Task: estimate the r2SCAN+rVV10 result for PuCr$_2$Tl$_3$Se$_6$ in C2/m, #12.
Answer: average volume of thallium atoms by Bader partitioning 28.8 Å^3, average volume of chromium atoms by Bader partitioning 11.3 Å^3, average volume of plutonium atoms by Bader partitioning 20.8 Å^3 and average volume of selenium atoms by Bader partitioning 28.5 Å^3

Q: What does r2SCAN+U+rVV10 give for manganese tetrafluoride in Pnma, #62?
A: The average volume of manganese atoms by Bader partitioning is 6.4 Å^3 and the average volume of fluorine atoms by Bader partitioning is 13.8 Å^3.

Q: What does r2SCAN+U give for CoLi$_3$Na$_3$F$_8$ in C2/m, #12?
A: The average volume of sodium atoms by Bader partitioning is 7.6 Å^3, the average volume of lithium atoms by Bader partitioning is 3.1 Å^3, the average volume of cobalt atoms by Bader partitioning is 8.8 Å^3 and the average volume of fluorine atoms by Bader partitioning is 15.2 Å^3.

Q: What does r2SCAN+rVV10 give for CdYLiBr$_6$ in P$\bar{3}$1c, #163?
A: The average volume of lithium atoms by Bader partitioning is 4.2 Å^3, the average volume of yttrium atoms by Bader partitioning is 14.6 Å^3, the average volume of cadmium atoms by Bader partitioning is 16.8 Å^3 and the average volume of bromine atoms by Bader partitioning is 36.9 Å^3.

Q: What does r2SCAN give for Y3Ni in Pnma?
A: The average volume of yttrium atoms by Bader partitioning is 24.4 Å^3 and the average volume of nickel atoms by Bader partitioning is 33.5 Å^3.

Q: What does r2SCAN give for Sn$_7$Fe$_5$ in I4mm, #107?
A: The average volume of iron atoms by Bader partitioning is 13.4 Å^3 and the average volume of tin atoms by Bader partitioning is 23.9 Å^3.

Q: What does r2SCAN give for Rb2Ni3NpS6 in Fmmm?
A: The average volume of rubidium atoms by Bader partitioning is 27.7 Å^3, the average volume of nickel atoms by Bader partitioning is 14.1 Å^3, the average volume of neptunium atoms by Bader partitioning is 19.4 Å^3 and the average volume of sulfur atoms by Bader partitioning is 27.6 Å^3.

Task: estimate the r2SCAN result for gadolinium pyrosilicate in C2/m, #12.
Answer: average volume of gadolinium atoms by Bader partitioning 15.2 Å^3, average volume of silicon atoms by Bader partitioning 2.8 Å^3 and average volume of oxygen atoms by Bader partitioning 16.0 Å^3

Task: estimate the r2SCAN result for InPd$_4$Fe in C2/m, #12.
Answer: average volume of iron atoms by Bader partitioning 11.5 Å^3, average volume of palladium atoms by Bader partitioning 16.5 Å^3 and average volume of indium atoms by Bader partitioning 14.4 Å^3

Task: estimate the r2SCAN result for Pt$_2$FeHf in I4/mmm, #139.
Answer: average volume of hafnium atoms by Bader partitioning 11.9 Å^3, average volume of iron atoms by Bader partitioning 11.7 Å^3 and average volume of platinum atoms by Bader partitioning 19.4 Å^3

Task: estimate the r2SCAN result for GaCr$_2$V in Ama2, #40.
Answer: average volume of vanadium atoms by Bader partitioning 12.2 Å^3, average volume of chromium atoms by Bader partitioning 13.3 Å^3 and average volume of gallium atoms by Bader partitioning 17.2 Å^3

Q: What does r2SCAN give for Ce$_4$LiGe$_4$ in Pnma, #62?
A: The average volume of lithium atoms by Bader partitioning is 4.2 Å^3, the average volume of cerium atoms by Bader partitioning is 24.1 Å^3 and the average volume of germanium atoms by Bader partitioning is 32.5 Å^3.